DFT results

- V2CrScO6 (space group No. 15): PBE site magnetic moment (max.) 2.52 Bohr magnetons, magnetization 0.70 T, energy by which FM order is favored over the best competing order 17 meV per magnetic atom
- RuLi2F6 (space group No. 136): r²SCAN+rVV10 site magnetic moment (max.) 1.16 Bohr magnetons, magnetization 0.00 T, energy by which FM order is favored over the best competing order -1 meV per magnetic atom